Formula	Case	Method	Remark	Result
amorphous Al2O3 bearing 7.2 fluorine atoms per square nanometer	C atom (bonded to 3 H and Ga, and to Al of the surface) of intact adsorbed GaMe3, at a coverage of 0.90/nm²	r2SCAN ΔSCF on r2SCAN+rVV10 geometries	its lab check passed, but had no case like this; one small patch, and a learned potential made the glass; the surface is metastable, as it has a lower form; at best metastable, as a reacted form is lower; a bond of the surface opens	C 1s binding energy (referenced to the vacuum level of the adsorbate-free surface, calibrated to one measured line) 290.71 eV
bare Mo(110)	C atom (bonded to 3 H and O) of intact adsorbed MeOH, coverage 0.89 per nm²	RPBE ΔSCF on r2SCAN+rVV10 geometries	at best metastable, as a reacted form is lower	binding energy Eb of the carbon 1s level with respect to the Fermi energy after calibration to one experimental line 286.55 eV
α-cristobalite SiO2 (101) with silanol number αOH = 4.9 nm⁻² (single silanols)	C atom (in a molecule with no bond to the surface; bonded to 2 H, C and Ru; one of 2 alike) of intact adsorbed (2,4-dimethylpentadienyl)(ethylcyclopentadienyl)ruthenium, at a coverage of 0.61/nm²	PBEsol ΔSCF on r2SCAN+rVV10 geometries	its lab check passed, but had no case like this	C 1s binding energy (referenced to the vacuum level of the adsorbate-free surface, calibrated to one measured line) 289.24 eV
clean (111) surface of platinum	C atom (in C9H9O3Ru; bonded to 3 C and Ru; one of 2 alike) of the adsorbed product of the step Ru(dmbd)(CO)3 → C9H9O3Ru* + H* (Ru(dmbd)(CO)3 dissociates at a C-H bond of one of the diene's methyls; dmbd = 2,3-dimethylbutadiene), at a coverage of 0.94/nm²	r2SCAN ΔSCF on r2SCAN+rVV10 geometries	its lab check passed, but had no case like this; the program warned about the relaxation's electronic state; the product may have lower forms	binding energy Eb of the carbon 1s level with respect to the Fermi energy after calibration to one experimental line 284.32 eV